Computed values

HISS gives a neutral I-on-Br antisite in a sheet of AcFBrI (36-atom cell) (remark: doubtful) an electron affinity χ of 2.69 eV.
LAK predicts that the (10-10) face of β-sodium azide (t_film = 7.4 Å) has an electron affinity χ of 2.26 eV.
HSE06 gives the (001) face of tin sesquiselenide [Pnma] (t_film = 7.1 Å) an electron affinity χ of 4.51 eV.
r²SCAN+rVV10 predicts that Pt_Ni in a sheet of nickel disulphide (site fraction 1/8) has an electron affinity χ of 4.42 eV.